Computed values

| compound | symmetry | method | atomic volume [Å^3/atom] |
|---|---|---|---|
| Ru2CdAl3 | No. 65 | PBEsol | 14.4 |
| MgTiIrGa | F-43m | WC | 14.8 |